rhombohedral Hf4 Mn1 S8 (space group R3̄m, No. 166) by r2SCAN meta-GGA => Fermi-level DOS projected onto Mn 3d orbitals (per eV per Mn atom) 0.20, Fermi-level DOS projected onto Hf 5d orbitals (per eV per Hf atom) 0.63, Fermi-level DOS projected onto S 3p orbitals (per eV per S atom) 0.077
tetragonal As1 Pt5 Zn1 (space group P4/mmm, No. 123) by r2SCAN meta-GGA (remark: metallic, and in good metals electrons carry most of the heat) => carrier thermal conductivity at 300 K according to the Wiedemann–Franz law 29 W m⁻¹ K⁻¹, B/G 2.94, speed of sound (longitudinal) 4.30 km/s, transverse sound velocity 2.08 km/s, average acoustic velocity 2.34 km/s, Debye temperature 278 K, minimal lattice thermal conductivity (k_min) 0.75 W m⁻¹ K⁻¹